Calculated properties

## CNTaZn [P3m1]
DFT (r2SCAN) results
cell volume per atom: 11.6 Å^3/atom

## intermetallic PtCu2Ag5 (112) [P4/mmm]
DFT (r2SCAN) results
work function: 4.63 eV

## intermetallic Cs2RbPd3In5 [P-3m1]
r²SCAN+rVV10 results
cell volume per atom: 38.0 Å^3/atom

## sodium metaantimonite [C2/c]
DFT (r2SCAN) results
formation enthalpy: -1.61 eV atom⁻¹

## intermetallic Ti2TcFe [P4/mmm]
DFT (r2SCAN) results
shear modulus of elasticity: 59 GPa
E-modulus: 157 GPa

## Al3As3GaGe2Sb [R3m]
DFT (r2SCAN) results
shear modulus of elasticity: 43 GPa
E-modulus: 106 GPa

## intermetallic MgNbIrZn [F-43m]
DFT (r2SCAN) results
shear modulus of elasticity: 65 GPa
E-modulus: 174 GPa

## BiGeSbO6 [P312]
DFT (r2SCAN) results
net magnetic moment μ: 0.00 μB/atom

## hafnium zirconate [P212121]
DFT (r2SCAN) results
high-frequency dielectric constant ε∞ (r2SCAN): 4.91

## CsC5 (cesium carbide) [C2/c], (10-1) face
r²SCAN+rVV10 results
work function: 2.33 eV

## Al2BCuN8Si3Zn [P-4], Fe on the Al site
the study of a defect (r²SCAN, against HSE06's band edges) results
E_form (mid-gap Fermi level, growth conditions favoring the defect): 0.30 eV

## Lu5MgO18Sc5Si (001) [Cm]
DFT (r2SCAN) results
γ_surf: 0.99 J/m^2